Simulation summary

When a Se atom occupying a Te lattice site (Se_Te) in GeBiTe3 in No. 162 (1 out of 18) is calculated with r2SCAN+D3(BJ), the energy of substitution is -0.28 eV. We ran DFT-PBEsol on an Ag atom occupying a Si lattice site (Ag_Si) in C54-titanium disilicide (1 out of 24) and found that its energy of substitution is 2.42 eV. We ran DFT (r2SCAN) on a Nb atom occupying a Ti lattice site (Nb_Ti) (next to 6 Al, 2 Cu and 4 Ti) in Ti6CuAl5 in No. 65 (1 out of 18) and found that its energy of substitution is 0.07 eV. We ran DFT-PBEsol on a Mg atom occupying a Mn lattice site (Mg_Mn) in Mn2Fe2Co in No. 139 (1 out of 10) and found that its energy of substitution is 1.17 eV. When Fe substituting for Mo (site 2 of 4) in W3Mo5 in P4mm (1 in 20) is calculated with DFT-PBEsol, the energy of substitution is 0.69 eV. When a S atom occupying a Se lattice site (S_Se) (next to 2 Bi, 3 In and 1 La) in LaIn2BiSe4 in No. 10 (1 out of 16) is calculated with DFT-PBEsol, the energy of substitution is -0.06 eV. When Li substituting for Mg (14-fold site) in Mg8YZn4 in I4/mmm (1 in 32) is calculated with DFT-PBEsol (remark: doubtful), the energy of substitution is -0.07 eV. When Lu substituting for Sc in ScIrRh6 in Fm-3m (1 in 4) is calculated with hybrid DFT (HSE06), the energy of substitution is 0.65 eV. When In substituting for Ti in NiAs-type TiSe in P63/mmc (1 in 18) is calculated with r2SCAN+D3(BJ) (remark: doubtful: it includes the strain energy of another functional's geometry), the energy of substitution is 3.35 eV. When Bi substituting for Y in M-YTaO4 in C2/c (1 in 8) is calculated with r2SCAN+D3(BJ)-ATM, the energy of substitution is 7.22 eV. We ran AM05 on an Ag atom occupying a Cu lattice site (Ag_Cu) in tetragonal spinel copper chromite (1 out of 4) (remark: doubtful: it includes the strain energy of another functional's geometry) and found that its energy of substitution is 1.00 eV. We ran hybrid DFT (HSE06) on Cu substituting for Hg (site 3 of 3) in Hg3Zn3SeTe5 in Pm (1 in 6) (remark: doubtful: it includes the strain energy of another functional's geometry) and found that its energy of substitution is 0.61 eV. When a Fe atom occupying a Mo lattice site (Fe_Mo) (site 3 of 3) in WMo3Se4Te4 in No. 25 (1 out of 6) is calculated with DFT (LDA) (remark: doubtful: it includes the strain energy of another functional's geometry), the energy of substitution is 1.65 eV. When As substituting for Sn (next to 6 Nb and 6 Sn) in Nb3TiC2Sn2 in P3m1 (1 in 8) is calculated with hybrid DFT (HSE06), the energy of substitution is -0.37 eV. When a P atom occupying a Si lattice site (P_Si) (site 1 of 4) in Ge3Si in No. 156 (1 out of 12) is calculated with MACE-MPA-0 (machine-learned potential), the energy of substitution is 0.00 eV. We ran MACE-MPA-0 (machine-learned potential) on a Ti atom occupying a Hf lattice site (Ti_Hf) in ScHfTe4 in No. 10 (1 out of 4) (remark: doubtful: it includes the strain energy of another functional's geometry) and found that its energy of substitution is 0.46 eV. We ran DFT (r2SCAN) on Ru substituting for Mn in rock-salt MnN in Fm-3m (1 in 16) (remark: not the ground state) and found that its energy of substitution is 2.19 eV. We ran MACE-MPA-0 (machine-learned potential) on a Se atom occupying a Te lattice site (Se_Te) (3-fold site) in BaScAuTe3 in No. 63 (1 out of 18) and found that its energy of substitution is -0.44 eV. When a Ga atom occupying a Si lattice site (Ga_Si) in MgCu2SiTe4 in No. 121 (1 out of 4) is calculated with DFT-PBEsol, the energy of substitution is -0.52 eV. When a F atom occupying a C lattice site (F_C) in HfZrCS in No. 187 (1 out of 8) is calculated with PET-MAD-S 1.6 (machine-learned potential), the energy of substitution is -0.52 eV. When Sn substituting for Al (next to 6 Al, 3 Ta and 3 Ti) in Ti3Ta2Al2C3 in R3m (1 in 8) is calculated with r2SCAN+SOC (remark: doubtful: it includes the strain energy of another functional's geometry), the energy of substitution is 0.24 eV. We ran r2SCAN+rVV10 on a Mg atom occupying a Sc lattice site (Mg_Sc) in ScZr3Ru4 in No. 166 (1 out of 4) and found that its energy of substitution is 1.19 eV. When an Al atom occupying a Sn lattice site (Al_Sn) in Hf3C2Sn MAX phase (1 out of 6) is calculated with SevenNet-l3i5 (machine-learned potential), the energy of substitution is 0.30 eV. We ran DFT (LDA) on a Pb atom occupying a Sr lattice site (Pb_Sr) in NaCl-type strontium oxide (1 out of 16) (remark: doubtful: it includes the strain energy of another functional's geometry) and found that its energy of substitution is 3.61 eV.